DFT results

We ran PET-OMat-S (machine-learned potential) on Cr2Hf2C3 [R3m] and found that its K0 is 198 GPa.

When AlLi2Pt [F-43m] is calculated with PET-OMat-S (machine-learned potential), the K0 is 84 GPa.

When ZrCr2AlC2 [P63/mmc] (on the lattice of TiCr2AlC2) is calculated with r2SCAN, the K0 is 228 GPa.

When Ga4NSb3 [Pm-3m] is calculated with PET-OMat-S (machine-learned potential), the K0 is 50 GPa.

When Be6CdHgSe8 [F-43m] is calculated with PBEsol, the K0 is 71 GPa.

When Cl5CuLi4 [R3m] is calculated with MACE-MPA-0 (machine-learned potential), the K0 is 25 GPa.

When AlNi4 [I4/m] is calculated with EAM (force field), the K0 is 129 GPa.

When AlCo3RhTi3 [C2221] is calculated with PET-OMat-S (machine-learned potential), the K0 is 156 GPa.

We ran MACE-MPA-0 (machine-learned potential) on Ge4Li3Rh8Zn [I4/mmm] and found that its K0 is 137 GPa.

When Al6Ga2Mn [P-62c] is calculated with PBEsol, the K0 is 96 GPa.

We ran PBEsol on VCrGaC [P-3m1] and found that its K0 is 200 GPa.

When CuPtSn6 [R-3] is calculated with PBEsol, the K0 is 70 GPa.

We ran SevenNet-l3i5 (machine-learned potential) on CoNi3 [Pmmn] and found that its K0 is 218 GPa.

We ran SevenNet-l3i5 (machine-learned potential) on CdSnO3 [R32] and found that its K0 is 138 GPa. In experiments on CdSnO3 (phase not stated), the bulk modulus is 185 GPa.

We ran Stillinger-Weber (force field) on ZnTe [R3m] and found that its K0 is 51 GPa. Measurements on ZnTe (cubic ZnS type, F-43m) find a bulk modulus of 51 GPa (mean cation polyhedral modulus, equals crystal's by symmetry).

We ran SevenNet-0 (machine-learned potential) on Ag4Cu3Pd [C2/m] and found that its K0 is 104 GPa.

We ran PBEsol on NbRh3 [P63/mmc] and found that its K0 is 282 GPa.

We ran MACE-MPA-0 (machine-learned potential) on O7PbPr2Sc2 [I4/mmm] and found that its K0 is 145 GPa.

When Cu2ScInS4 [P2221] is calculated with MACE-MPA-0 (machine-learned potential), the K0 is 64 GPa.

We ran r2SCAN on Al3As3InSb [P3m1] and found that its K0 is 65 GPa.

When Ta5Nb4 [Fmmm] is calculated with PBEsol, the K0 is 196 GPa.

We ran PBEsol on OsPSb [Pmn21] and found that its K0 is 178 GPa.

When AsCdGe2P3Zn [P1] is calculated with MACE-MPA-0 (machine-learned potential), the K0 is 68 GPa.

We ran PBEsol on HgMg2Ti [P4/mmm] and found that its K0 is 74 GPa.